First-principles data

We ran r2SCAN on HSE06 geometries on a Ga_Si-C_Si pair in 4H-SiC (4H polytype, charge 0, spin 1/2, on the hexagonal site of Si and the quasi-cubic site of Si, about Cs symmetry, nucleus: C with 3 Si at 1.85 to 1.88 Å and 1 Ga at 1.98 Å, 3.28 Å from the atom with the most spin, mean of 2 alike) (remark: in a test radical the isotropic part was over 25% off the all-electron value) and found that its isotropic ¹³C hyperfine coupling a is 10.1 MHz and its axial ¹³C hyperfine coupling b (A∥ = a + 2b) is 7.23 MHz.
When the gas-phase dissociative ionization e⁻ + Cu(nacnac)(CNMe) → Cu(CNMe) + nacnac⁺ (rearranged) + 2 e⁻ (CNMe: methyl isocyanide, nacnac: N,N'-dimethyl-2,4-pentanediiminato) is calculated with r2SCAN-D4//ωB97X-D3(BJ) (remark: not checked against measurements), the thermochemical threshold energy at 0 K is 8.95 eV.
When wurtzite-type AlN with zinc substituted on 8.33% and zirconium on 8.33% of the cation sites ((0001) film, in-plane biaxial strain 0%, a single quasi-random Al40Zn4Zr4N48 configuration, best (lowest) unconstrained path found for reversing P in 48 f.u.) is calculated with HSE06 on r2SCAN+rVV10 geometries, the calculated band gap (at the transition state) is 3.25 eV.
When Cu on La's site in hexagonal La2O3 in P-3m1 is calculated with HSE06 (remark: not converged with the cell's size; less sure for a partly filled d or f shell; r2SCAN misplaces the host's 4f levels; the carriers may be the host's own; a charge may not be stable; the host's gap may be too narrow; this method missed its lab check), the transition level above valence band (+4/+3) is 0.32 eV and the transition level below conduction band (+4/+3) is 4.91 eV.